{"formula": "Ge3Sn3N8", "sg": "C2", "case": "neutral N vacancy (site 3 of 4), 28-atom cell", "xc": "PBE+D3(BJ)", "remark": "doubtful: the moment doesn't fit the electron count, so bands are partly filled on this k-mesh", "total magnetic moment per cell [μB]": 0.629, "maximum atom-resolved spin moment [μB]": 0.078}
{"formula": "MoO3-II", "sg": "P21/m", "case": "V substituting for Mo, 1 in 8", "xc": "rev-vdW-DF2", "remark": "doubtful", "total magnetic moment per cell [μB]": 0.304, "maximum atom-resolved spin moment [μB]": 0.083}
{"formula": "molybdenite (MoS₂)", "sg": "P6₃/mmc", "case": "neutral vacancy on the Mo sublattice, 24 atoms per supercell", "xc": "LDA", "remark": "doubtful: the moment doesn't fit the electron count, so bands are partly filled on this k-mesh", "total magnetic moment per cell [μB]": 1.548, "maximum atom-resolved spin moment [μB]": 0.204}
{"formula": "Ba₂ZrSnO₆", "sg": "P4/mmm", "case": "N at the O position (next to 2 Sn), doped with 8.33% nitrogen", "xc": "PBEsol", "total magnetic moment per cell [μB]": 1, "maximum atom-resolved spin moment [μB]": 0.494}
{"formula": "ordered In₀.₂₅Ga₀.₇₅Te", "sg": "P3m1", "case": "As at the Te position (site 2 of 4), site fraction 1/16", "xc": "PBE+D3(BJ)", "remark": "doubtful", "total magnetic moment per cell [μB]": 0.492, "maximum atom-resolved spin moment [μB]": 0.024}
{"formula": "ordered Sc₀.₂₅Ga₀.₂₅Al₀.₅N", "sg": "Pm", "case": "Zr at the Sc position, +3% biaxial strain in the (010) plane ({11-20} of the parent hexagonal lattice), 1 in 4 substituted", "xc": "revPBE", "total magnetic moment per cell [μB]": 0.925, "maximum atom-resolved spin moment [μB]": 0.294}
{"formula": "In7GaTeSe7", "sg": "P3m1", "case": "Sb substituting for Se (site 4 of 7), 1 in 28", "xc": "PBE+D3(BJ)", "remark": "doubtful: the moment doesn't fit the electron count, so bands are partly filled on this k-mesh", "total magnetic moment per cell [μB]": 0.870, "maximum atom-resolved spin moment [μB]": 0.102}
{"formula": "InAl₃Ga₂N₆", "sg": "Cm", "case": "Pb at the In position, site fraction 1/4", "xc": "r²SCAN", "total magnetic moment per cell [μB]": 1, "maximum atom-resolved spin moment [μB]": 0.196}
{"formula": "graphite (C)", "sg": "P6₃/mmc", "case": "neutral H interstitial, 36 atoms per supercell", "xc": "mBJ", "total magnetic moment per cell [μB]": 1, "maximum atom-resolved spin moment [μB]": 0.217}
{"formula": "CaF2", "sg": "I4/mmm", "case": "O substituting for F, under -2% of biaxial strain in the (001) plane, 12.5% O", "xc": "PBEsol", "total magnetic moment per cell [μB]": 1, "maximum atom-resolved spin moment [μB]": 0.672}
{"formula": "ordered Mg₀.₂₅Cd₀.₅Zn₀.₂₅S", "sg": "P3m1", "case": "neutral vacancy on the Mg sublattice, 32 atoms per supercell", "xc": "AM05", "remark": "doubtful: the moment doesn't fit the electron count, so bands are partly filled on this k-mesh", "total magnetic moment per cell [μB]": 1.559, "maximum atom-resolved spin moment [μB]": 0.351}
{"formula": "calcite-type CrBO₃", "case": "H at the O position, site fraction 1/24", "xc": "PBEsol", "total magnetic moment per cell [μB]": 25, "maximum atom-resolved spin moment [μB]": 2.667}